Calculated properties

[binary-encounter-Bethe (BEB) theory on G0W0 levels//ωB97X-D3(BJ)] gaseous SbCl3(NHMe2), name: trichloro(dimethylamine)antimony (remark: not checked against measurements): total electron ionization cross section at 70 eV = 23.9 Å², total electron ionization cross section at 100 eV = 22.7 Å², total electron ionization cross section at 200 eV = 17.4 Å², total electron ionization cross section at 500 eV = 9.94 Å², total electron ionization cross section at 1000 eV = 5.95 Å²
[binary-encounter-Bethe (BEB) theory on G0W0 levels//ωB97X-D3(BJ)] gaseous AsH2(hmds), name: (bis(trimethylsilyl)amino)arsine (remark: not checked against measurements): total electron ionization cross section at 70 eV = 33.4 Å², total electron ionization cross section at 100 eV = 31.8 Å², total electron ionization cross section at 200 eV = 24.4 Å², total electron ionization cross section at 500 eV = 13.9 Å², total electron ionization cross section at 1000 eV = 8.34 Å²
[binary-encounter-Bethe (BEB) theory on G0W0 levels//ωB97X-D3(BJ)] gaseous MoCl5(hmds), name: (bis(trimethylsilyl)amido)pentachloromolybdenum (remark: not checked against measurements): total electron ionization cross section at 70 eV = 51.4 Å², total electron ionization cross section at 100 eV = 49.1 Å², total electron ionization cross section at 200 eV = 37.8 Å², total electron ionization cross section at 500 eV = 21.7 Å², total electron ionization cross section at 1000 eV = 13.0 Å²
[binary-encounter-Bethe (BEB) theory on G0W0 levels//ωB97X-D3(BJ)] gaseous MnCp(CO)2(PF3), name: dicarbonyl(cyclopentadienyl)(trifluorophosphine)manganese (remark: not checked against measurements): total electron ionization cross section at 70 eV = 26.5 Å², total electron ionization cross section at 100 eV = 27.0 Å², total electron ionization cross section at 200 eV = 23.1 Å², total electron ionization cross section at 500 eV = 14.5 Å², total electron ionization cross section at 1000 eV = 9.04 Å²
[binary-encounter-Bethe (BEB) theory on G0W0 levels//ωB97X-D3(BJ)] gaseous Hf(NMe2)3(O2CH), name: tris(dimethylamido)(formato)hafnium (remark: not checked against measurements): total electron ionization cross section at 70 eV = 36.2 Å², total electron ionization cross section at 100 eV = 35.4 Å², total electron ionization cross section at 200 eV = 28.4 Å², total electron ionization cross section at 500 eV = 16.8 Å², total electron ionization cross section at 1000 eV = 10.2 Å²
[binary-encounter-Bethe (BEB) theory on G0W0 levels//ωB97X-D3(BJ)] gaseous AlHEt2, name: diethylhydridoaluminium (remark: not checked against measurements): total electron ionization cross section at 70 eV = 16.2 Å², total electron ionization cross section at 100 eV = 15.4 Å², total electron ionization cross section at 200 eV = 11.8 Å², total electron ionization cross section at 500 eV = 6.73 Å², total electron ionization cross section at 1000 eV = 4.03 Å²
[binary-encounter-Bethe (BEB) theory on G0W0 levels//ωB97X-D3(BJ)] gaseous Zr(GeH3)(NMe2)3, name: tris(dimethylamido)(germyl)zirconium (remark: not checked against measurements): total electron ionization cross section at 70 eV = 36.7 Å², total electron ionization cross section at 100 eV = 35.2 Å², total electron ionization cross section at 200 eV = 27.3 Å², total electron ionization cross section at 500 eV = 15.8 Å², total electron ionization cross section at 1000 eV = 9.52 Å²
[binary-encounter-Bethe (BEB) theory on G0W0 levels//ωB97X-D3(BJ)] gaseous MnCl(CO)4, name: tetracarbonylchloromanganese (remark: not checked against measurements): total electron ionization cross section at 70 eV = 18.4 Å², total electron ionization cross section at 100 eV = 18.7 Å², total electron ionization cross section at 200 eV = 16.1 Å², total electron ionization cross section at 500 eV = 10.1 Å², total electron ionization cross section at 1000 eV = 6.30 Å²
[binary-encounter-Bethe (BEB) theory on G0W0 levels//ωB97X-D3(BJ)] gaseous MgCpH, name: (cyclopentadienyl)hydridomagnesium (remark: not checked against measurements): total electron ionization cross section at 70 eV = 15.0 Å², total electron ionization cross section at 100 eV = 14.2 Å², total electron ionization cross section at 200 eV = 10.9 Å², total electron ionization cross section at 500 eV = 6.26 Å², total electron ionization cross section at 1000 eV = 3.76 Å²
[binary-encounter-Bethe (BEB) theory on G0W0 levels//ωB97X-D3(BJ)] gaseous MoBr(CO), name: bromo(carbonyl)molybdenum (remark: not checked against measurements): total electron ionization cross section at 70 eV = 13.5 Å², total electron ionization cross section at 100 eV = 12.9 Å², total electron ionization cross section at 200 eV = 10.1 Å², total electron ionization cross section at 500 eV = 5.90 Å², total electron ionization cross section at 1000 eV = 3.57 Å²
[binary-encounter-Bethe (BEB) theory on Hartree-Fock orbitals with an ωB97M-V threshold] gaseous HfCl3(hmds), name: (bis(trimethylsilyl)amido)trichlorohafnium (remark: not checked against measurements): total electron ionization cross section at 70 eV = 36.4 Å², total electron ionization cross section at 100 eV = 35.3 Å², total electron ionization cross section at 200 eV = 27.8 Å², total electron ionization cross section at 500 eV = 16.1 Å², total electron ionization cross section at 1000 eV = 9.72 Å²
[binary-encounter-Bethe (BEB) theory on G0W0 levels//ωB97X-D3(BJ)] gaseous TeH(OSiMe3), name: hydrido(trimethylsiloxo)tellurium (remark: not checked against measurements): total electron ionization cross section at 70 eV = 20.2 Å², total electron ionization cross section at 100 eV = 19.3 Å², total electron ionization cross section at 200 eV = 14.9 Å², total electron ionization cross section at 500 eV = 8.51 Å², total electron ionization cross section at 1000 eV = 5.10 Å²